Simulation summary

With DFT (PBEsol), we obtain for randomly placed Nb atoms on Al sites in RuAl (Pm-3m) (11.8 per 100 lattice sites, or 24% of the Al sites) a density of 8.64 g/cm³ and a volume change from the perfect crystal with as many sites (uncertain by 0.5 points or more) of 4.7 %.